{"formula": "clean (0001) facet of Ru", "case": "reaction Hf(NMe2)4 → Hf(NMe2)3* + NMe2* (Hf(NMe2)4 = tetrakis(dimethylamido)hafnium) at a full inhibitor layer of diethyl disulfide (bound by Et2S2 → 2 C2H5S*; 2.5 per nm²), 1.57 nm² supercell", "xc": "r2SCAN+rVV10", "remark": "the inhibitors move aside, over an unknown barrier", "reacting Hf-N distance at the transition state [Å]": 3.00, "reacting N-Ru distance at the transition state [Å]": 2.20}
{"formula": "clean (110) facet of W", "case": "reaction Hf(NMe2)4 → Hf(NMe2)3* + NMe2* (Hf(NMe2)4 = tetrakis(dimethylamido)hafnium) at a full inhibitor layer of phenol (bound by phenol → C6H5O* + ½ H2; 2.7 per nm²), 1.48 nm² supercell", "xc": "r2SCAN+rVV10", "reacting Hf-N distance at the transition state [Å]": 2.86, "reacting N-W distance at the transition state [Å]": 2.33}
{"formula": "amorphous Si3N4 with 4.3 NH2 and 4.3 NH per nm²", "case": "reaction N-H* + HfCl4 → N-HfCl3* + HCl at a full inhibitor layer of phenol (bound by phenol → C6H5O* + H*; 1.7 per nm²), less one molecule per cell,, 1.16 nm² cell", "xc": "r2SCAN+rVV10", "remark": "one patch of a glass that a learned potential made; the slab has a lower form", "reacting Hf-N distance at the transition state [Å]": 2.34, "reacting N-H distance at the transition state [Å]": 1.04, "reacting Hf-Cl distance at the transition state [Å]": 3.32, "reacting H-Cl distance at the transition state [Å]": 2.10}